DFT results

crystal  symmetry  case  functional  remark  result
the reaction CuCl* → Cu* + Cl* on Al-terminated θ-CuAl2(001) precovered with 4.1 CH3 per nm²  -  1.46 nm² cell  harmonic transition-state theory on optB88-vdW//rev-vdW-DF2  the same calculation in rev-vdW-DF2 missed its lab check on clean surfaces' barriers; the surface itself rearranges; an adsorbed atom has sunk below the surface; no saddle, as the path falls straight to the products  log10 of the site-normalized backward rate constant in s⁻¹ at unit coverages, 300 °C 7.7
h-BN  P63/mmc  interstitial Ti  r2SCAN+rVV10 with HSE06 band edges  a lower state may be missing  zero-phonon transition energy for hole capture by the q = 0 defect 3.88 eV; relaxation energy for hole capture in charge state 0 0.48 eV; average phonon energy for hole capture in charge state 0 106 meV; lower limit on the Huang–Rhys factor for hole capture by a center of charge 0 4.6; classical barrier for nonradiative hole capture in charge state 0 5.96 eV; emission FWHM at 300 K for hole capture in charge state 0 0.54 eV